{"formula": "orthorhombic silver metagermanate", "sg": "No. 19", "xc": "DD-r2SCANH with spin-orbit coupling", "smallest vertical gap relative to the band gap E_g, both from DD-r2SCANH [eV]": 0.02}
{"formula": "cubic indium gallium antimonide InGa7Sb8", "sg": "No. 216", "xc": "evGW0", "calculated E_gap [eV]": 0.59}
{"formula": "orthorhombic strontium hafnate", "sg": "No. 62", "xc": "r²SCAN", "total magnetic moment per atom [Bohr magnetons per atom]": 0.00}
{"formula": "orthorhombic barium samarium indium selenide Ba2SmInSe5", "sg": "No. 36", "case": "against: water", "xc": "G0W0 from r2SCAN", "remark": "4f levels left out", "calculated QP gap at the G0W0 level [eV]": 2.43}
{"formula": "tetragonal Sc-Rh-In compound Sc2RhIn (110) surface", "sg": "No. 123", "xc": "the study of adsorption in HSE06+D4 (starting from r2SCAN's structures)", "ΔE_ads of O (HSE06-D4) [eV]": -2.739}
{"formula": "orthorhombic lithium calcium antimonide LiCaSb (210) surface", "sg": "No. 62", "xc": "r²SCAN", "specific surface energy [J/m^2]": 0.67}
{"formula": "Sr3LaMg4", "sg": "P4/mmm", "xc": "r²SCAN", "V/N [Å^3/atom]": 35.5}
{"formula": "orthorhombic calcium thulium selenide CaTm2Se4 (001) surface", "sg": "No. 62", "xc": "r²SCAN", "remark": "4f levels left out", "IP [eV]": 5.95}
{"formula": "rhombohedral lithium holmium selenide LiHoSe2", "sg": "No. 166", "xc": "HSE", "remark": "4f levels left out", "calculated lowest direct bandgap [eV]": 3.63}
{"formula": "rhombohedral potassium metaborate", "sg": "No. 167", "xc": "r²SCAN", "bulk elastic modulus [GPa]": 38}
{"formula": "hexagonal calcium zinc silicide Ca2Zn6Si3", "sg": "No. 189", "xc": "r²SCAN", "V/N [Å^3/atom]": 18.0}
{"formula": "orthorhombic Nb-V compound Nb3V5 (114) surface", "sg": "No. 65", "xc": "r²SCAN", "work function φ [eV]": 4.55}